Relaxed structures from a DFT study of interstitial Ni at the threading edge (a-type) dislocation in GaN (P63mc)

They can include metastable forms and reference structures, such as a clean host or a free molecule. Learned potentials proposed many of the starting structures, and made any amorphous part.

The defect in the dipole's cell (Ga340N340Ni, charge -3, net moment 1 μB), relaxed in r2SCAN:
681
Lattice="27.1075 0 -0.0001 1.6682 27.6389 -0.0003 0 0 10.3674" pbc="T T T"
Ga 26.201 0.339 0.005
Ga 2.51 0.539 0.004
Ga 5.907 0.7 0.003
Ga 9.267 0.703 0
Ga 24.439 2.921 -0.001
Ga 0.708 3.083 0.002
Ga 4.13 3.287 0.002
Ga 7.596 3.468 0.002
Ga 27.397 8.519 0.001
Ga 3.328 8.723 0.003
Ga 1.664 11.449 -0.001
Ga 3.078 14.44 -0.001
Ga 6.111 14.607 0
Ga 4.567 17.329 0.003
Ga 7.646 17.4 0.002
Ga 24.043 19.612 0.047
Ga 2.956 20.042 0.004
Ga 6.072 20.144 0.004
Ga 9.202 20.165 0
Ga 28.251 22.69 0.003
Ga 4.385 22.838 0.003
Ga 7.614 22.908 0.001
Ga 26.269 25.227 0.011
Ga 2.578 25.442 0.006
Ga 5.932 25.59 0.002
Ga 9.244 25.639 -0.001
Ga 24.961 22.443 0.076
N 21.288 19.449 1.795
N 18.04 8.446 1.945
N 21.162 8.383 1.945
N 24.293 8.408 1.947
N 27.405 8.524 1.948
N 14.951 8.589 1.945
N 3.337 8.739 1.943
N 11.937 8.804 1.936
N 6.165 9.144 1.896
N 9.121 9.191 1.889
N 19.651 11.204 1.932
N 22.71 11.173 1.933
N 16.62 11.342 1.935
N 25.761 11.258 1.937
N 1.659 11.461 1.94
N 13.629 11.547 1.936
N 4.593 11.77 1.928
N 10.695 11.823 1.924
N 7.638 11.918 1.922
N 21.191 13.954 1.912
N 24.219 13.985 1.919
N 18.186 14.091 1.918
N 27.208 14.19 1.933
N 15.207 14.305 1.929
N 3.068 14.454 1.936
N 12.231 14.523 1.932
N 6.105 14.619 1.936
N 9.185 14.64 1.934
N 22.708 16.68 1.873
N 19.728 16.807 1.884
N 25.673 16.903 1.915
N 16.77 17.063 1.914
N 1.535 17.166 1.936
N 4.569 17.338 1.942
N 13.775 17.256 1.929
N 7.648 17.407 1.942
N 10.73 17.378 1.938
N 18.393 19.809 1.884
N 27.045 19.874 1.919
N 2.98 20.05 1.944
N 15.382 19.99 1.92
N 6.082 20.148 1.947
N 12.313 20.113 1.938
N 9.203 20.169 1.945
N 20.411 22.454 1.862
N 17.221 22.653 1.914
N 14.028 22.803 1.939
N 10.826 22.892 1.95
N 19.261 25.185 1.946
N 15.869 25.403 1.948
N 19.44 0.131 1.966
N 22.791 0.132 1.968
N 16.038 0.311 1.959
N 26.211 0.315 1.968
N 2.516 0.512 1.967
N 12.642 0.518 1.961
N 5.908 0.684 1.971
N 9.261 0.69 1.968
N 17.818 2.916 1.962
N 21.126 2.86 1.962
N 24.442 2.905 1.964
N 0.714 3.057 1.966
N 14.455 3.076 1.962
N 4.133 3.257 1.971
N 11.048 3.284 1.968
N 7.594 3.462 1.983
N 19.52 5.623 1.956
N 22.765 5.611 1.957
N 16.259 5.714 1.958
N 26.036 5.681 1.961
N 2.257 5.839 1.966
N 12.944 5.885 1.963
N 5.677 6.11 1.978
N 9.529 6.163 1.974
N 24.093 19.628 1.954
N 25.036 22.438 2.013
N 28.283 22.686 1.95
N 4.4 22.831 1.954
N 7.618 22.903 1.954
N 22.768 24.947 1.972
N 26.295 25.209 1.972
N 2.594 25.42 1.965
N 5.938 25.574 1.963
N 9.241 25.627 1.961
N 12.538 25.566 1.955
Ga 22.728 18.479 2.542
Ga 19.774 18.632 2.527
Ga 18.738 21.624 2.548
Ga 19.464 1.979 2.59
Ga 22.784 1.98 2.591
Ga 16.105 2.14 2.59
Ga 26.158 2.142 2.596
Ga 2.459 2.341 2.599
Ga 12.713 2.349 2.594
Ga 5.892 2.534 2.601
Ga 9.295 2.542 2.598
Ga 21.138 4.701 2.591
Ga 24.411 4.745 2.592
Ga 17.871 4.757 2.59
Ga 0.625 4.886 2.596
Ga 14.563 4.908 2.59
Ga 4.019 5.085 2.602
Ga 11.176 5.116 2.597
Ga 7.583 5.319 2.638
Ga 19.583 7.466 2.59
Ga 22.735 7.454 2.591
Ga 25.886 7.52 2.594
Ga 16.448 7.554 2.591
Ga 1.9 7.66 2.598
Ga 13.353 7.705 2.593
Ga 4.933 7.87 2.6
Ga 10.349 7.915 2.594
Ga 21.173 10.225 2.586
Ga 24.258 10.249 2.589
Ga 18.098 10.29 2.586
Ga 15.061 10.435 2.588
Ga 27.321 10.366 2.593
Ga 3.226 10.579 2.594
Ga 12.068 10.644 2.588
Ga 6.149 10.939 2.594
Ga 9.148 10.975 2.591
Ga 19.659 13.043 2.575
Ga 22.712 13.01 2.577
Ga 25.76 13.097 2.585
Ga 16.644 13.189 2.579
Ga 1.654 13.306 2.59
Ga 13.658 13.394 2.584
Ga 4.623 13.585 2.595
Ga 10.683 13.634 2.591
Ga 7.649 13.717 2.594
Ga 21.194 15.783 2.558
Ga 24.234 15.815 2.566
Ga 18.196 15.933 2.562
Ga 27.216 16.034 2.585
Ga 15.227 16.156 2.575
Ga 3.087 16.286 2.593
Ga 6.12 16.439 2.595
Ga 12.229 16.352 2.587
Ga 9.184 16.459 2.593
Ga 25.625 18.75 2.576
Ga 16.85 18.915 2.56
Ga 1.487 19.006 2.589
Ga 13.827 19.094 2.579
Ga 4.546 19.169 2.594
Ga 7.646 19.236 2.593
Ga 10.75 19.209 2.589
Ga 21.565 21.138 2.555
Ga 26.718 21.677 2.595
Ga 15.595 21.816 2.568
Ga 2.814 21.875 2.59
Ga 12.413 21.944 2.582
Ga 6.022 21.978 2.591
Ga 9.221 22.001 2.589
Ga 20.916 24.19 2.57
Ga 24.612 24.197 2.622
Ga 17.511 24.451 2.57
Ga 28.042 24.489 2.591
Ga 14.172 24.627 2.578
Ga 4.295 24.657 2.592
Ga 7.6 24.736 2.591
Ga 10.879 24.725 2.586
Ga 22.779 26.824 2.586
Ga 19.366 27.002 2.583
Ga 26.204 27.024 2.597
Ga 2.514 27.24 2.596
Ga 15.967 27.223 2.586
Ga 5.908 27.409 2.594
Ga 12.591 27.402 2.588
Ga 9.254 27.468 2.592
Ga 7.656 8.434 2.721
Ni 23.866 21.285 3.199
N 19.792 18.61 4.449
N 21.832 21.198 4.387
N 21.14 4.72 4.55
N 17.871 4.777 4.549
N 16.455 7.549 4.536
N 19.585 7.464 4.538
N 22.735 7.452 4.539
N 25.883 7.517 4.54
N 1.888 7.651 4.537
N 13.373 7.693 4.532
N 4.905 7.847 4.528
N 10.387 7.888 4.522
N 7.663 8.145 4.515
N 21.172 10.208 4.528
N 24.264 10.231 4.531
N 18.093 10.271 4.529
N 27.334 10.343 4.534
N 15.054 10.412 4.53
N 3.242 10.555 4.533
N 12.059 10.622 4.527
N 6.168 10.893 4.512
N 9.137 10.933 4.507
N 19.651 13.016 4.514
N 22.719 12.98 4.515
N 25.784 13.062 4.523
N 16.628 13.161 4.52
N 1.683 13.272 4.53
N 13.639 13.366 4.526
N 4.647 13.555 4.526
N 10.669 13.608 4.522
N 7.654 13.692 4.521
N 21.202 15.752 4.489
N 24.265 15.766 4.498
N 18.184 15.902 4.498
N 27.255 15.988 4.522
N 15.208 16.124 4.518
N 3.116 16.257 4.531
N 12.214 16.329 4.526
N 6.134 16.419 4.532
N 9.182 16.441 4.53
N 22.784 18.446 4.454
N 25.712 18.675 4.501
N 16.843 18.881 4.5
N 1.533 18.976 4.53
N 13.818 19.074 4.524
N 4.567 19.154 4.538
N 7.653 19.225 4.538
N 10.747 19.196 4.534
N 18.787 21.61 4.495
N 26.811 21.679 4.546
N 15.6 21.812 4.523
N 2.849 21.88 4.547
N 12.411 21.944 4.538
N 6.035 21.982 4.547
N 9.224 22.002 4.544
N 20.96 24.27 4.534
N 17.517 24.482 4.536
N 14.169 24.647 4.542
N 10.878 24.74 4.548
N 19.363 27.052 4.55
N 15.962 27.261 4.55
N 19.461 2.017 4.555
N 22.793 2.018 4.557
N 16.101 2.177 4.552
N 26.165 2.18 4.558
N 2.464 2.379 4.561
N 12.71 2.383 4.557
N 5.895 2.561 4.57
N 9.292 2.566 4.568
N 24.414 4.766 4.551
N 0.624 4.911 4.554
N 14.566 4.931 4.55
N 4.018 5.114 4.564
N 11.179 5.142 4.56
N 7.59 5.33 4.595
N 24.61 24.279 4.583
N 28.058 24.532 4.558
N 4.304 24.683 4.555
N 7.603 24.753 4.553
N 22.786 26.889 4.562
N 26.213 27.071 4.563
N 2.524 27.285 4.559
N 5.915 27.44 4.56
N 12.586 27.429 4.555
N 9.254 27.491 4.558
Ga 24.14 19.708 5.037
Ga 19.75 16.831 5.148
Ga 18.459 19.789 5.137
Ga 24.935 22.31 5.091
Ga 19.439 0.146 5.176
Ga 22.792 0.15 5.182
Ga 16.051 0.327 5.181
Ga 26.2 0.335 5.187
Ga 2.51 0.539 5.188
Ga 12.653 0.536 5.181
Ga 5.908 0.7 5.186
Ga 9.268 0.703 5.184
Ga 17.819 2.931 5.179
Ga 21.127 2.871 5.18
Ga 24.441 2.923 5.183
Ga 0.708 3.081 5.186
Ga 14.463 3.097 5.18
Ga 4.13 3.287 5.186
Ga 11.054 3.31 5.181
Ga 7.596 3.467 5.186
Ga 19.522 5.629 5.179
Ga 22.764 5.619 5.18
Ga 16.267 5.721 5.176
Ga 26.03 5.692 5.181
Ga 2.248 5.85 5.179
Ga 12.956 5.893 5.173
Ga 5.677 6.132 5.175
Ga 9.528 6.191 5.17
Ga 18.045 8.442 5.178
Ga 21.163 8.383 5.179
Ga 24.29 8.406 5.181
Ga 27.399 8.516 5.185
Ga 14.961 8.577 5.18
Ga 3.329 8.721 5.186
Ga 11.95 8.784 5.18
Ga 6.2 9.091 5.167
Ga 9.098 9.138 5.162
Ga 19.651 11.202 5.174
Ga 22.711 11.171 5.176
Ga 25.767 11.249 5.181
Ga 16.619 11.333 5.175
Ga 1.667 11.445 5.183
Ga 13.627 11.529 5.177
Ga 4.612 11.745 5.181
Ga 10.682 11.799 5.177
Ga 7.642 11.896 5.179
Ga 21.195 13.963 5.163
Ga 24.227 13.982 5.172
Ga 18.188 14.091 5.165
Ga 27.219 14.175 5.177
Ga 15.204 14.29 5.17
Ga 3.082 14.437 5.182
Ga 12.224 14.506 5.178
Ga 6.113 14.606 5.184
Ga 9.183 14.627 5.182
Ga 22.731 16.712 5.16
Ga 25.675 16.894 5.165
Ga 16.785 17.051 5.157
Ga 1.538 17.152 5.178
Ga 13.781 17.242 5.173
Ga 4.572 17.328 5.186
Ga 7.65 17.4 5.185
Ga 10.732 17.368 5.182
Ga 21.366 19.511 5.176
Ga 27.036 19.859 5.176
Ga 2.975 20.045 5.185
Ga 15.419 19.974 5.165
Ga 6.082 20.145 5.187
Ga 12.33 20.104 5.178
Ga 9.21 20.165 5.184
Ga 20.602 22.394 5.201
Ga 17.301 22.63 5.166
Ga 28.276 22.695 5.184
Ga 4.398 22.841 5.186
Ga 14.062 22.799 5.172
Ga 7.621 22.909 5.185
Ga 10.84 22.894 5.18
Ga 22.777 24.979 5.183
Ga 19.304 25.185 5.188
Ga 26.262 25.207 5.192
Ga 2.579 25.444 5.186
Ga 15.898 25.41 5.174
Ga 5.935 25.591 5.186
Ga 9.246 25.638 5.183
Ga 12.553 25.575 5.178
N 21.283 19.52 7.034
N 24.11 19.57 6.992
N 19.441 0.137 7.148
N 16.034 0.321 7.145
N 12.642 0.518 7.145
N 17.818 2.919 7.145
N 21.127 2.862 7.145
N 24.443 2.906 7.149
N 0.714 3.057 7.15
N 14.453 3.08 7.146
N 19.52 5.624 7.14
N 22.766 5.612 7.141
N 16.259 5.715 7.142
N 26.036 5.681 7.145
N 12.943 5.886 7.146
N 18.04 8.447 7.129
N 21.163 8.384 7.129
N 24.293 8.408 7.131
N 27.405 8.524 7.132
N 14.951 8.589 7.128
N 3.337 8.739 7.126
N 11.936 8.805 7.12
N 6.165 9.145 7.08
N 9.12 9.191 7.073
N 19.651 11.204 7.116
N 22.71 11.173 7.117
N 16.619 11.342 7.118
N 25.762 11.258 7.122
N 1.659 11.461 7.124
N 13.628 11.546 7.119
N 4.592 11.77 7.112
N 10.695 11.823 7.107
N 7.638 11.918 7.106
N 21.193 13.955 7.095
N 24.221 13.985 7.105
N 18.184 14.09 7.103
N 27.209 14.188 7.116
N 15.205 14.304 7.113
N 3.067 14.456 7.12
N 12.23 14.523 7.116
N 6.104 14.62 7.12
N 9.185 14.64 7.118
N 22.717 16.689 7.078
N 19.722 16.807 7.072
N 25.673 16.897 7.101
N 16.766 17.062 7.097
N 1.533 17.169 7.119
N 4.568 17.339 7.125
N 13.773 17.256 7.113
N 7.647 17.408 7.126
N 10.729 17.378 7.122
N 18.387 19.807 7.062
N 27.032 19.878 7.12
N 15.381 19.987 7.104
N 2.976 20.052 7.128
N 6.08 20.148 7.132
N 12.312 20.112 7.121
N 9.202 20.169 7.129
N 20.426 22.473 7.063
N 25.021 22.475 7.075
N 17.243 22.637 7.105
N 28.28 22.693 7.139
N 4.398 22.832 7.139
N 14.034 22.799 7.123
N 7.618 22.903 7.138
N 10.828 22.891 7.133
N 19.255 25.21 7.146
N 2.595 25.421 7.147
N 15.871 25.4 7.133
N 5.938 25.574 7.146
N 9.242 25.626 7.145
N 12.539 25.564 7.139
N 22.792 0.134 7.154
N 26.212 0.314 7.151
N 2.516 0.512 7.151
N 5.908 0.684 7.154
N 9.262 0.689 7.152
N 4.133 3.257 7.154
N 11.048 3.284 7.151
N 7.594 3.462 7.167
N 2.257 5.838 7.15
N 5.677 6.11 7.162
N 9.529 6.163 7.158
N 22.786 24.955 7.162
N 26.297 25.207 7.157
Ga 21.19 15.791 7.737
Ga 18.195 15.937 7.748
Ga 22.669 18.524 7.707
Ga 19.804 18.673 7.707
Ga 16.857 18.917 7.741
Ga 18.859 21.612 7.702
Ga 15.616 21.814 7.747
Ga 17.525 24.436 7.746
Ga 19.465 1.981 7.773
Ga 22.784 1.981 7.776
Ga 16.103 2.144 7.775
Ga 26.159 2.142 7.78
Ga 2.459 2.341 7.783
Ga 12.714 2.349 7.777
Ga 5.892 2.534 7.785
Ga 9.295 2.542 7.782
Ga 21.139 4.702 7.774
Ga 24.411 4.745 7.776
Ga 17.871 4.758 7.773
Ga 0.625 4.886 7.779
Ga 14.562 4.91 7.774
Ga 4.019 5.085 7.786
Ga 11.176 5.116 7.78
Ga 7.583 5.319 7.822
Ga 19.583 7.467 7.774
Ga 22.735 7.454 7.775
Ga 25.886 7.52 7.778
Ga 16.448 7.555 7.774
Ga 1.9 7.66 7.782
Ga 13.352 7.706 7.777
Ga 4.933 7.87 7.784
Ga 10.349 7.915 7.778
Ga 21.173 10.226 7.769
Ga 24.258 10.25 7.773
Ga 18.098 10.291 7.77
Ga 15.061 10.435 7.772
Ga 27.322 10.366 7.778
Ga 3.226 10.579 7.777
Ga 12.067 10.644 7.772
Ga 6.148 10.939 7.777
Ga 9.148 10.975 7.774
Ga 19.659 13.045 7.758
Ga 22.711 13.011 7.761
Ga 25.76 13.096 7.77
Ga 16.643 13.189 7.763
Ga 1.654 13.305 7.774
Ga 13.657 13.394 7.767
Ga 4.622 13.586 7.778
Ga 10.683 13.634 7.775
Ga 7.649 13.717 7.778
Ga 24.231 15.815 7.761
Ga 27.218 16.03 7.768
Ga 15.226 16.156 7.758
Ga 3.086 16.288 7.776
Ga 6.119 16.439 7.779
Ga 12.227 16.352 7.771
Ga 9.183 16.459 7.777
Ga 25.623 18.723 7.754
Ga 1.486 19.007 7.776
Ga 13.827 19.095 7.762
Ga 4.544 19.17 7.779
Ga 7.645 19.236 7.777
Ga 10.749 19.209 7.772
Ga 26.731 21.695 7.768
Ga 2.815 21.875 7.777
Ga 12.417 21.944 7.763
Ga 6.021 21.978 7.776
Ga 9.221 22.001 7.772
Ga 20.925 24.121 7.769
Ga 24.617 24.236 7.777
Ga 28.049 24.499 7.781
Ga 14.176 24.624 7.76
Ga 4.295 24.658 7.776
Ga 7.6 24.736 7.774
Ga 10.88 24.725 7.77
Ga 22.773 26.826 7.772
Ga 19.365 27.009 7.774
Ga 26.205 27.029 7.778
Ga 2.516 27.242 7.78
Ga 15.97 27.221 7.768
Ga 5.909 27.409 7.778
Ga 12.592 27.401 7.772
Ga 9.254 27.468 7.776
Ga 7.656 8.434 7.905
Ga 23.838 21.206 7.867
N 22.674 18.522 9.635
N 19.749 18.616 9.636
N 19.461 2.01 9.74
N 22.789 2.013 9.742
N 16.105 2.167 9.738
N 26.165 2.182 9.741
N 2.463 2.379 9.745
N 12.71 2.383 9.741
N 21.139 4.718 9.734
N 17.871 4.775 9.733
N 24.413 4.765 9.735
N 0.624 4.912 9.738
N 14.568 4.927 9.735
N 4.018 5.115 9.748
N 11.18 5.142 9.744
N 16.455 7.548 9.72
N 19.585 7.463 9.722
N 22.735 7.452 9.723
N 25.882 7.518 9.724
N 1.886 7.653 9.721
N 13.373 7.691 9.716
N 4.904 7.848 9.712
N 10.386 7.887 9.706
N 7.662 8.146 9.699
N 21.172 10.209 9.712
N 24.263 10.234 9.715
N 18.092 10.271 9.712
N 27.33 10.349 9.718
N 15.053 10.411 9.714
N 3.24 10.558 9.716
N 12.058 10.62 9.711
N 6.166 10.894 9.695
N 9.136 10.933 9.69
N 19.649 13.016 9.697
N 22.715 12.986 9.699
N 25.773 13.076 9.708
N 16.625 13.159 9.704
N 1.677 13.278 9.714
N 13.637 13.364 9.71
N 4.643 13.557 9.71
N 10.667 13.607 9.706
N 7.652 13.692 9.705
N 21.183 15.752 9.669
N 24.233 15.801 9.689
N 18.175 15.9 9.685
N 27.239 16 9.706
N 15.2 16.12 9.701
N 3.106 16.261 9.714
N 12.209 16.327 9.71
N 6.128 16.42 9.715
N 9.178 16.441 9.714
N 25.628 18.706 9.689
N 16.811 18.874 9.684
N 1.499 18.984 9.714
N 13.803 19.072 9.707
N 4.552 19.155 9.722
N 7.644 19.225 9.722
N 10.738 19.195 9.717
N 23.7 21.315 9.677
N 18.701 21.6 9.657
N 26.74 21.701 9.726
N 15.569 21.811 9.706
N 2.827 21.878 9.731
N 12.399 21.944 9.72
N 6.025 21.981 9.73
N 9.217 22.002 9.727
N 20.969 24.134 9.738
N 17.508 24.481 9.717
N 28.056 24.533 9.743
N 14.165 24.649 9.726
N 4.301 24.681 9.739
N 10.875 24.741 9.732
N 7.601 24.753 9.736
N 22.776 26.867 9.748
N 19.375 27.021 9.742
N 26.214 27.08 9.743
N 2.523 27.284 9.743
N 15.962 27.261 9.733
N 5.914 27.439 9.744
N 12.585 27.43 9.738
N 9.253 27.491 9.742
N 5.894 2.561 9.754
N 9.292 2.567 9.752
N 7.59 5.33 9.779
N 24.624 24.293 9.755
Ga 21.265 19.743 10.2
Ga 20.593 22.138 10.233
Ga 9.097 9.137 10.345
Ga 21.19 13.967 10.346
Ga 18.185 14.091 10.347
Ga 19.741 16.845 10.317
Ga 22.681 16.76 10.319
Ga 16.775 17.048 10.338
Ga 18.416 19.788 10.303
Ga 15.399 19.976 10.345
Ga 17.263 22.636 10.321
Ga 19.316 25.129 10.347
Ga 19.439 0.137 10.362
Ga 22.785 0.143 10.365
Ga 16.057 0.312 10.362
Ga 12.653 0.537 10.364
Ga 17.821 2.927 10.363
Ga 21.125 2.869 10.364
Ga 14.465 3.092 10.364
Ga 11.054 3.31 10.365
Ga 19.522 5.628 10.362
Ga 22.763 5.618 10.364
Ga 16.268 5.72 10.36
Ga 26.029 5.692 10.364
Ga 2.247 5.852 10.363
Ga 12.957 5.891 10.356
Ga 5.677 6.133 10.359
Ga 9.528 6.191 10.354
Ga 18.045 8.441 10.362
Ga 21.163 8.383 10.363
Ga 24.29 8.408 10.365
Ga 14.961 8.575 10.364
Ga 11.95 8.783 10.364
Ga 6.199 9.091 10.351
Ga 19.65 11.203 10.357
Ga 22.71 11.175 10.359
Ga 16.618 11.332 10.359
Ga 25.762 11.258 10.364
Ga 13.626 11.528 10.361
Ga 4.611 11.747 10.364
Ga 10.682 11.798 10.361
Ga 7.641 11.896 10.362
Ga 24.214 14.004 10.354
Ga 27.213 14.183 10.363
Ga 15.202 14.288 10.353
Ga 12.222 14.505 10.362
Ga 9.181 14.627 10.366
Ga 25.661 16.907 10.352
Ga 1.528 17.157 10.365
Ga 13.776 17.241 10.356
Ga 10.728 17.368 10.365
Ga 26.992 19.869 10.354
Ga 12.319 20.105 10.361
Ga 14.044 22.802 10.352
Ga 10.832 22.895 10.363
Ga 22.766 24.942 10.361
Ga 15.896 25.412 10.353
Ga 12.55 25.577 10.361
